Simulation summary

CoPdSi2 (Pmn21), 2 + 2 superlattice; SOGGA; N(E) within ~0.4 eV of E_F 0.334 states/eV per atom